Computed values

cubic TiW (space group Pm-3m, no. 221) by PBE (remark: doubtful: it includes the strain energy of another functional's geometry) → energy of mixing from W and Ti in the Im-3m structure 37.90 meV/atom
cubic TiW3 (space group Fm-3m, no. 225) by MACE-MPA-0 (machine-learned potential) → energy of mixing from W and Ti in the Im-3m structure -91.88 meV/atom